DFT results

Task: estimate the r²SCAN+rVV10 result for non-crystalline Si0.93N0.07 (2.264 g/cm3) (remark: a learned potential made the glass).
Answer: cell pressure -1.7 GPa

Q: What does r²SCAN+rVV10 give for non-crystalline C0.42H0.39Si0.19 (1.984 g/cm3) (remark: a learned potential made the glass)?
A: The cell pressure is 0.9 GPa.

Task: estimate the r²SCAN+rVV10 result for amorphous Si77N23 at 2.402 g/cm³ (remark: a learned potential made the glass).
Answer: cell pressure -2.1 GPa

Task: estimate the r²SCAN+rVV10 result for amorphous Si95H5 at 2.381 g/cm³ (remark: a learned potential made the glass).
Answer: cell pressure 3.1 GPa

Task: estimate the r²SCAN+rVV10 result for non-crystalline Si0.67H0.33 (2.074 g/cm3) (remark: a learned potential made the glass).
Answer: cell pressure 3.8 GPa

Task: estimate the r²SCAN+rVV10 result for non-crystalline Si0.5N0.39H0.11 (2.552 g/cm3) (remark: a learned potential made the glass).
Answer: cell pressure -1.4 GPa

Q: What does r²SCAN+rVV10 give for non-crystalline Si0.75H0.2C0.05 (2.280 g/cm3) (remark: a learned potential made the glass; the alloy has partly unmixed)?
A: The cell pressure is 3.4 GPa.

Q: What does r²SCAN+rVV10 give for non-crystalline Si0.24B0.55N0.21 (2.446 g/cm3) (remark: a learned potential made the glass; the alloy has partly unmixed)?
A: The cell pressure is -2.0 GPa.

Q: What does r²SCAN+rVV10 give for non-crystalline Si–N (70 at.% Si and 30 at.% N, 2.268 g/cm3) (remark: a learned potential made the glass)?
A: The cell pressure is -4.7 GPa.

Task: estimate the r²SCAN+rVV10 result for non-crystalline C23O6Si71 (2.424 g/cm3) (remark: a learned potential made the glass).
Answer: cell pressure -4.1 GPa

Q: What does r²SCAN+rVV10 give for non-crystalline C0.38H0.24B0.2N0.18 (3.118 g/cm3) (remark: a learned potential made the glass; the glass is under strong stress)?
A: The cell pressure is 49.7 GPa.

Q: What does r²SCAN+rVV10 give for amorphous C60B40 at 2.356 g/cm³ (remark: a learned potential made the glass)?
A: The cell pressure is -1.4 GPa.

Q: What does r²SCAN+rVV10 give for non-crystalline Si0.48B0.17C0.24N0.11 (2.721 g/cm3) (remark: a learned potential made the glass)?
A: The cell pressure is -0.9 GPa.

Q: What does r²SCAN+rVV10 give for non-crystalline Si0.2B0.72C0.08 (2.234 g/cm3) (remark: a learned potential made the glass)?
A: The cell pressure is -7.1 GPa.